Simulation summary

orthorhombic MoN (molybdenum mononitride) in #62, B_i defect, other low-energy B position, CN = 3 (N), 1.65 Å to the nearest regular N lattice site by r²SCAN -> q_Bader(B) 1.57 e, Bader atomic volume of boron 2.8 Å3
4H-SiC in P63mc, B on Si's site next to vanadium (V, which isn't a vacancy) on Si's site, 4H polytype, charge 0, on the Si site with 4 C at 1.89 to 1.90 Å and the Si site with 4 C at 1.88 to 1.89 Å, atom: B with 4 C at 1.74 to 1.82 Å, part of the defect by r²SCAN -> B Bader charge q (ground state) 1.70 e
α-quartz SiO2(10-10) with 7.6 vicinal ≡Si-OH per nm², B atom (bonded to 3 Cl, and to O of the surface) of intact adsorbed BCl3, areal coverage of 0.76 per square nanometer by r²SCAN on r²SCAN+rVV10 geometries -> ground-state QTAIM charge of B 2.13 e, final-state partial charge on B from Bader analysis, including the charge of the core hole 0.88 e, adsorbate Bader electron gain in the core-hole state (overstates charge transfer) 0.36